Simulation summary

## CF$_3$C(O)$_2$CHC(CF$_3$)O/Rh(100) adsorption system
optB88-vdW//rev-vdW-DF2 results
remark: the same calculation in rev-vdW-DF2 missed its lab check
ΔE$_{form}$ (ref. H$_2$O(g), CH$_4$(g), HF(g), H$_2$(g)): 8.41 eV

## Cu(110) (clean surface), ordered monolayer of the carboxylic acid C19H38O2 (R-COOH → RCOO* + ½ H2, R = octadecyl), packing density 5.58 molecules/nm², 1 per supercell
rev-vdW-DF2 results
remark: not checked against measurements; a thicker slab binds a little more weakly
energy change per molecule on reaction of the gas with the uncoated surface (negative if energy is released): -2.52 eV
area-normalised energy of reaction between the uncoated substrate and the vapour (negative when exothermic): -14.1 eV/nm²

## amorphous-phase InGaZnO$_4$, H atom (neighbours Zn at 1.70 Å (which has 4 O), Zn at 1.86 Å (4 O); nearest O at 2.69 and 2.71 Å) at an O vacancy holding one H (charge 0; as H on metal; the missing O was bonded to 1 In, 1 Ga and 2 Zn; nearest metals Zn at 2.0 Å, Zn at 2.0 Å, Ga at 2.5 Å, In at 2.6 Å and Ga at 3.3 Å)
r²SCAN results
remark: not checked against measurements; a learned potential made the glass; this form is never the stable one in HSE06
isotropic hyperfine coupling a$_{iso}$(¹H): 8.2 MHz
principal ¹H hyperfine coupling constant of least magnitude: 7.3 MHz
¹H HFCC (intermediate-magnitude principal component): 7.5 MHz
largest-magnitude principal value of the ¹H hyperfine tensor: 9.9 MHz

## a Si dangling bond (backed by two O and one Ge) near the interface of SiO2 on Ge(001), 1.1 Å into the amorphous SiO2 from interface 2, total charge +1, reaction: Si-H → bare Si + H in a nearby bond
r²SCAN results
remark: one path at one site in one model; the same calculation in HSE06 missed its lab check
final-state energy relative to the neutral passivated site and a hole at the Ge valence-band maximum: 2.30 eV

## monoclinic HfO2 (P21/c), Al on Hf's site next to La on Hf's site, charge -1, spin 1/2, about C1 symmetry
HSE results
remark: this charge is never the stable one
net unpaired spin on all aluminum atoms combined: 0.00 electrons
net unpaired spin on all hafnium atoms combined: -0.03 electrons
net unpaired spin on all lanthanum atoms combined: 0.01 electrons
net unpaired spin on all oxygen atoms combined: 1.01 electrons

## TiO$_2$:Bi,F (rutile, 1 Bi_Ti + 1 F_O in 16 f.u.), lowest-energy arrangement found, fully relaxed cell, space group Fmm2, axes of the ideal rutile cell with a ≤ b
LDA results
remark: the same calculation in PBEsol on the r2SCAN+rVV10 structure missed its lab check; the rutile cell can't hold a distortion that may lower it
electronic dielectric constant along a: 7.10
ion-clamped dielectric constant along b: 7.10
ε^∞_cc: 8.51

## diffusion of the pair of substitutional P and a vacancy on Al sites along the Σ5 (310)[001] symmetric tilt grain boundary in θ-CuAl2
RPBE results
remark: not checked against measurements
migration barrier along [001]: 1.38 eV
migration barrier along [1-30]: 1.96 eV
lowest-direction migration energy relative to bulk: 0.57 eV
migration barrier in the easiest direction minus the bulk's, plus the segregation energy: -0.69 eV

## wurtzite AlN with Mg on 12.5% of the cation sites and Zr on 12.5% of the cation sites, with the dopants filling adjacent basal planes in turn, stress-free, Al36Mg6Zr6N48 cell, lowest unconstrained path found for polarization reversal in 48 formula units
LDA results
remark: not checked against measurements
ferroelectric switching barrier: 70.9 meV per formula unit

## AlN(0001) surface with NH$_2$ on 75 % of the outermost Al atoms and NH$_3$ on the remaining 25 %, one impact of a neutral 50 eV Ar atom, perpendicular incidence, path missing H (0.5 Å above the top) by 0.88 Å and H (0.3 Å above the top) by 0.77 Å, slab temperature 0 K, depth origin at the host's highest atom, increasing downward
r2SCAN molecular dynamics results
remark: one trajectory, not a mean
projectile depth position (t = 27.8 fs): -0.19 Å
projectile depth position (t = 38 fs): 0.36 Å
projectile depth position (t = 64.9 fs): 1.49 Å
projectile depth position (t = 136.7 fs): 0.22 Å
projectile depth position (t = 182.7 fs): -1.64 Å
projectile depth position (t = 210.2 fs): -2.84 Å

## unsupported 10-cation-layer slab model of the rutile (P42/mnm) GeO$_2$ (001) surface, 2×2 supercell, 4 HF adsorbed on each surface per 78 Å² cell
one-shot HSE06 on r2SCAN+rVV10 orbitals and geometries results
remark: not checked against measurements; sensitive to the arrangement of H
ionisation energy change ΔIE from the bare film (bulk band-edge reference, two-face average): 0.58 eV

## SiH$_4$ adsorbed on Si-terminated tetragonal MoSi$_2$(112) precovered with 2.4 (CH$_3$)$_3$CN per nm², supercell area of 1.65 nm²
rev-vdW-DF2 results
remark: this method missed its lab check on clean surfaces; the clean surface's cell may differ in width
adsorption energy penalty vs. the clean surface (positive = weaker binding): -0.04 eV

## AlNi (Pm-3m), Ta randomly substituted for Al, 12% of Al sites or 6.1 defects per 100 total sites, initial magnetic moments parallel, no phonons, isotropic average
r2SCAN + Kubo-Greenwood on PBEsol geometries results
remark: this functional tends to overestimate metals' moments
spin-resolved residual resistivity for spin aligned with the starting magnetization: 130 micro-ohm cm
single-spin-channel residual resistivity ρ$_0$ (spin antiparallel to the initial magnetisation): 130 micro-ohm cm

## amorphous InGaZnO_x (In/Ga/Zn molar ratio 4/1/1), O atom (bonded to 3 In at 2.09 to 2.11 Å), quenched structure 5, no defects
HSE06 on r2SCAN geometries results
remark: such values missed their lab check; a learned potential made the glass
nuclear quadrupole coupling constant C_Q of ¹⁷O: 4.85 MHz

## nitrided SiO$_2$ layer on the basal faces of 4H-SiC, O atom (bonded to 3 Si at 1.76 to 1.79 Å; 4.5 Å from the defect's centre; 5.4 Å into the amorphous SiO2 from the interface at the Si face (0001) of 4H-SiC) at an O vacancy (charge +2; 2.3 Å into the amorphous SiO2 from the interface at the C face (000-1) of 4H-SiC) in a stack
r2SCAN ΔSCF on HSE06 geometries results
remark: atoms' shifts narrowly missed their lab check; one small model of the interface; not converged with the cell's size
O 1s core-level shift with respect to the mean binding energy in the interior of a-SiO$_2$ without the defect: 3.34 eV

## θ_O = 0.5 ML on Mo(110), threefold hollow sites, (2×1), band of the umbrella of CH3 bonded to Si (3 modes per cell) at the reacting site after the step SiMe3(NMe2) → SiMe3* + NMe2*, 1.1 nm² surface cell
r2SCAN+rVV10 results
remark: not checked against measurements; the product may have lower forms
integrated IR absorption intensity per cell, polarised along the surface normal: 13 km/mol

## NH2 adsorbed on Ru(0001) precovered with 13.8 O per nm², 1.02 nm² cell
optB88-vdW//rev-vdW-DF2 results
remark: the same calculation in rev-vdW-DF2 missed its lab check on clean surfaces; the layer rearranges into a higher form than its reference, and a lower one may exist
formation energy w.r.t. NH$_3$(g) + H$_2$(g): 0.40 eV
adsorption energy penalty vs. the clean surface (positive = weaker binding): 1.13 eV

## beta-Ga$_2$O$_3$, H$_{\mathrm{i}}$–Li$_{\mathrm{Ga}}$ pair, charge 0, spin 1/2, on the Ga site with 4 O at a mean 1.84 Å, about C1 symmetry, nucleus: O with 2 Ga at 1.89 to 2.00 Å and 1 Li at 1.90 Å, with the most spin
HSE results
¹⁷O A$_{iso}$: -60.0 MHz
anisotropic ¹⁷O hyperfine coupling constant b (A∥ = a + 2b): -126 MHz
¹⁷O NQCC: -12.5 MHz
asymmetry of the EFG tensor: 0.55
Voronoi spin population of the atom: 0.822 electrons
net s-electron spin within the atom's projector augmented-wave sphere: 0.013 electrons

## hydroxylated bixbyite In$_2$O$_3$(111) surface with a bridging OH density of 3.4 nm⁻², reaction O-H* + SnI4 → O-SnI3* + HI (first ligand exchange), 1.78 nm² supercell
rev-vdW-DF2//r2SCAN+rVV10 results
remark: r2SCAN+rVV10 missed its lab check on barriers; a lower path may exist; the saddle may be that of another motion
forward reaction barrier from the adsorbed state: 1.34 eV
ΔE$_{TS}$ with reactants at infinite separation as reference: 0.07 eV
activation energy of the reverse reaction starting from an intermediate: 0.29 eV
energetic span of the reaction path, desorption included (largest rise from any state to a later one): 1.53 eV

## CH$_3$ adlayer on Al-terminated tetragonal D0₂₃ ZrAl$_3$(110), supercell area of 1.47 nm²
optB88-vdW//rev-vdW-DF2 results
remark: not checked against measurements; the surface itself rearranges; at best metastable in rev-vdW-DF2
mean energy of adsorption per adsorbed species at 10.9 nm⁻² (more negative = stronger binding, zero = unbound): -1.79 eV

## monoclinic ZrO2 (P21/c), Mn on Zr's site, charge -1, spin 2, about C1 symmetry, nucleus: Mn with 6 O at 1.89 to 2.28 Å, part of the defect and with the most spin
r2SCAN on HSE06 geometries results
remark: transition-metal guests' couplings missed their lab check; the orbital term is left out, and may be large
⁵⁵Mn isotropic hyperfine coupling constant: -103 MHz
A$_{aniso}$(⁵⁵Mn) (A∥ = A$_{iso}$ + 2A_aniso): 28.6 MHz

## reaction ZrF$_4$(g) + 8 SiH$_3$Cl(g) → ZrSi$_2$(s) + 4 SiCl$_2$(g) + 2 SiF$_2$(g) + 12 H$_2$(g), per ZrF$_4$ consumed
optB88-vdW//rev-vdW-DF2 results
remark: this method missed its lab check, putting depositions too far uphill
ΔE$_{rxn}$ (electronic): 7.47 eV
reaction free energy at 200 °C with each gas at 1 bar: 1.69 eV
reaction free energy at 300 °C with each gas at 1 bar: 0.62 eV
reaction free energy at 400 °C with each gas at 1 bar: -0.47 eV

## rhombohedral LaAlO3 (R-3c), interstitial Li, with the pure elements as reservoirs
HSE results
remark: a lower state may be missing; not checked against measurements
defect formation enthalpy with the Fermi energy at midgap: 1.42 eV
most stable charge state with the Fermi level at midgap: 1 e
charge-state +1 formation energy (E$_F$ at the VB maximum): -1.32 eV

## pristine TiN(100), N atom (in C9H24N3Zr; bonded to 2 C and Zr, and to Ti of the surface; one of 2 alike) of the adsorbed product of the step Zr(NEtMe)4 → Zr(NEtMe)3* + NEtMe*, adsorbed at a surface density of 0.86 × 10¹⁴ per cm²
r2SCAN ΔSCF on r2SCAN+rVV10 geometries results
remark: its lab check passed, but had no case like this; the product may have lower forms; the hole is probably overscreened in this small cell
BE(N 1s) relative to the Fermi edge with single-line experimental calibration: 399.08 eV
N 1s CLS relative to the substrate component: 1.86 eV
final-state contribution to the N 1s core-level shift relative to the substrate peak: 1.04 eV

## IrCl(CO)$_3$* → IrCl(CO)$_2$* + CO* step on a mixed Al/Ir-terminated IrAl(110) slab carrying 3.9 co-adsorbed C$_2$H$_5$ per nm², supercell area of 1.02 nm²
harmonic transition-state theory on optB88-vdW//rev-vdW-DF2 results
remark: the same calculation in rev-vdW-DF2 missed its lab check on clean surfaces' barriers; any barrier to entering the layer is left out; may be too fast, as any rise to the separated fragments isn't counted
log10(reaction probability per collision from the gas) at 300 °C, site blocking by the layer ignored: 0.0